Computed values

With PBEsol, we obtain for ordered Hf0.5Zr0.5O2 (Pc, No. 7) an avg. NN distance at the Zr site (5 neighbors) of 2.115 Å.